Computed values

trigonal Bi3Sn2In3Au7 [P3m1, trigonal] was studied in r²SCAN (remark: doubtful: it includes the strain energy of another functional's geometry), where its formation energy per atom equals -0.03 eV per atom.